| Compound | Space group | Case | Method | Average nearest-neighbor distance [angstrom] | Distance between the top and bottom atomic planes of the slab [angstrom] | Shortest interatomic distance [angstrom] |
|---|---|---|---|---|---|---|
| NiAlP (110) | F4̄3m, no. 216 | d_slab = 3.8 Å | r2SCAN meta-GGA | 2.296 | 2.013 | 2.279 |
| VO₂ (101) | I4/m, no. 87 | d_slab = 8.1 Å | r2SCAN meta-GGA | 1.773 | 7.733 | 1.656 |
| Co₄Pt₃ (001) | I4/mmm, no. 139 | d_slab = 12.5 Å | r2SCAN meta-GGA | 2.520 | 10.38 | 2.449 |
| ZnAl (110) | P4/mmm, no. 123 | d_slab = 7.9 Å | r2SCAN meta-GGA | 2.767 | 6.073 | 2.757 |
| Li₂ZnSi (0001) | P6₃/mmc, no. 194 | d_slab = 16.3 Å | r2SCAN meta-GGA | 2.558 | 14.91 | 2.417 |
| Mg₈Bi (001) | I4/mmm, no. 139 | d_slab = 8.9 Å | r2SCAN meta-GGA | 3.148 | 6.834 | 3.121 |
| Sc₂Ru₃Al (100) | Cmmm, no. 65 | d_slab = 6.5 Å | r2SCAN meta-GGA | 2.648 | 4.360 | 2.614 |
| AuAlS₂ (101) | P4₂/m, no. 84 | d_slab = 16.7 Å | r2SCAN meta-GGA | 2.265 | 16.32 | 2.113 |